First-principles data

transition state for the gas-phase ligand-exchange reaction SiF4 + AlCl3 → SiClF3 + AlCl2F, on the singlet surface by ωB97X-D3(BJ) -> r(Al–F) for the bond being formed 1.81 Å, Mayer bond order of the forming Al-F bond 0.59
the transition state of the gas-phase ligand exchange IrF6 + Al(C2H5)3 → Ir(C2H5)F5 + Al(C2H5)2F, quartet path, step 2 of 2 by ωB97X-D3(BJ) -> distance between the Al and F atoms that become bonded in the reaction 1.78 Å, Mayer bond order of the new Al–F bond made by the reaction 0.66
the transition state of the gas-phase ligand exchange WF6 + Al(C2H5)3 → W(C2H5)F5 + Al(C2H5)2F, singlet path by ωB97X-D3(BJ) -> r(Al–F) for the bond being formed 1.97 Å, Mayer bond order of the forming Al-F bond 0.31
transition state for the gas-phase ligand-exchange reaction MoF6 + AlCl3 → MoClF5 + AlCl2F, spin multiplicity 1, reaction step 2/2 by ωB97X-D3(BJ) -> distance between the Al and F atoms that become bonded in the reaction 1.67 Å, Mayer bond order of the new Al–F bond made by the reaction 1.00
encounter complex for gas-phase conversion of WF6 and Al(C2H5)3 into W(C2H5)F5 and Al(C2H5)2F by ligand exchange, spin singlet by ωB97X-D3(BJ) -> distance between the Al and F atoms that become bonded in the reaction 2.28 Å, Mayer bond order of the new Al–F bond made by the reaction 0.11
the product complex of the gas-phase ligand exchange NbF5 + Al(C2H5)3 → Nb(C2H5)F4 + Al(C2H5)2F, singlet by ωB97X-D3(BJ) -> distance between the Al and F atoms that become bonded in the reaction 1.81 Å, Mayer bond order of the new Al–F bond made by the reaction 0.56
gaseous AlF3(SMe2) by PBE0-D3(BJ) -> d(Al-F), centre to ligand 1.662 Å, d(Al-S), centre to ligand 2.385 Å, IAO net atomic charge on the central aluminum atom 1.54 e, atoms-in-molecules (AIM) charge of the central Al atom 2.55 e
encounter complex for gas-phase conversion of IrF6 and Al(CH3)2Cl into IrClF5 and Al(CH3)2F by ligand exchange, quartet state by ωB97X-D3(BJ) -> distance between the Al and F atoms that become bonded in the reaction 1.76 Å, Mayer bond order of the new Al–F bond made by the reaction 0.70
the transition state of the gas-phase ligand exchange AlF3 + Si2H6 → AlHF2 + SiH3SiH2F, singlet path by ωB97X-D3(BJ) -> d(Al–F) of the breaking bond 1.77 Å, Al-F Mayer bond order (breaking bond) 0.67, d(Si–H) of the breaking bond 1.78 Å, Si-H Mayer bond order (breaking bond) 0.41, r(Al–H) for the bond being formed 1.66 Å, Mayer bond order of the forming Al-H bond 0.54
intermediate in the gas-phase formation of Ir(CH3)F5 and Al(CH3)2F from IrF6 and Al(CH3)3 via ligand exchange, quartet, whose only reacting bonds are the old Ir-F and the new Al-F by ωB97X-D3(BJ) -> distance between the Al and F atoms that become bonded in the reaction 1.87 Å, Mayer bond order of the new Al–F bond made by the reaction 0.54
gaseous AlF2 by PBE0-D3(BJ) -> d(Al-F), centre to ligand 1.647 Å, IAO net atomic charge on the central aluminum atom 1.21 e, atoms-in-molecules (AIM) charge of the central Al atom 1.78 e
the product complex of the gas-phase ligand exchange TiF4 + Al(CH3)3 → Ti(CH3)F3 + Al(CH3)2F, singlet by ωB97X-D3(BJ) -> distance between the Al and F atoms that become bonded in the reaction 1.81 Å, Mayer bond order of the new Al–F bond made by the reaction 0.59
insertion reaction AlF3 + SiCl2 → Al(SiCl2F)F2 in the gas phase by ωB97X-D3(BJ) -> Al···F distance for the cleaved bond in the product 3.35 Å, Mayer bond order between the formerly bonded Al and F atoms in the product 0.02, newly formed Al–Si bond distance in the product 2.42 Å, Mayer bond order between the newly bonded Al and Si atoms in the product 0.90, newly formed Si–F bond distance in the product 1.59 Å, Mayer bond order between the newly bonded Si and F atoms in the product 1.15
product-side complex on the gas-phase ligand-exchange pathway from AlF3 + AlCl3 to AlClF2 + AlCl2F, spin singlet by ωB97X-D3(BJ) -> Al–F distance (bond broken in the reaction) 1.81 Å, Mayer bond order of the Al–F bond broken in the reaction 0.62, Al–Cl distance (bond broken in the reaction) 4.16 Å, Mayer bond order of the Al–Cl bond broken in the reaction 0.00, distance between the Al and Cl atoms that become bonded in the reaction 2.06 Å, Mayer bond order of the new Al–Cl bond made by the reaction 1.27
an intermediate of the gas-phase ligand exchange AlF3 + Al(CH3)3 → Al(CH3)F2 + Al(CH3)2F, singlet, with both the old and the new bonds by ωB97X-D3(BJ) -> Al–F distance (bond broken in the reaction) 1.78 Å, Mayer bond order of the Al–F bond broken in the reaction 0.64, Al–C distance (bond broken in the reaction) 2.19 Å, Mayer bond order of the Al–C bond broken in the reaction 0.52, distance between the Al and C atoms that become bonded in the reaction 2.04 Å, Mayer bond order of the new Al–C bond made by the reaction 0.73